First-principles data

Calculations on CoIr$_{7}$ (No. 225) with DFT-PBEsol yield a formation energy of 0.0 eV per atom. With rVV10, we obtain for tin(II) chloride (No. 12) (biaxially strained by +2.4% in the (100) plane, cell otherwise fixed) (remark: without LO-TO splitting) a highest zone-center phonon frequency of 223 cm⁻¹. Calculations on In$_{2}$GaAl$_{2}$P$_{5}$ (No. 119) with DFT-r2SCAN yield a static dielectric constant of 11. With MS-B86bl, we obtain for SnGe5 (P3m1) (at 4.5 GPa) a density of states within about 0.2 eV of the Fermi level of 0.032 states/eV per atom.